Calculated properties

TM run on B11 TiAg [P4/nmm] (remark: doubtful) finished: Fermi velocity averaged over the Fermi surface = 4.219 10⁵ m/s
HSE06 run on Pd3In [Pm-3m], +1.5% biaxial strain in the (111) plane, other dimensions held finished: Fermi velocity averaged over the Fermi surface = 5.250 10⁵ m/s, E_strained − E_unstrained = 7.348 meV atom⁻¹, average in-plane stress (tensile positive) = 4.655 GPa
LDA run on Ca2AgGa [P4/mmm] (remark: doubtful) finished: Fermi velocity averaged over the Fermi surface = 5.530 10⁵ m/s
PBEsol run on Sc2RhZn [P4/mmm] (remark: doubtful) finished: Fermi velocity averaged over the Fermi surface = 3.449 10⁵ m/s, ħω_p (directional average) = 4.960 eV, ω_p (basal plane) = 4.955 eV